Calculations on the As(Ru) defect in Ru (elemental ruthenium) [P6_3/mmc, #194] with r2SCAN + defect scattering theory yield an orientationally averaged specific residual resistivity (dilute limit) of 8.37 μΩ cm per at.%, a dilute-limit defect resistivity per at.% for current along a of 8.83 μΩ cm per at.% and a residual resistivity increase per at.% of defects along [001], dilute limit of 7.44 μΩ cm per at.%.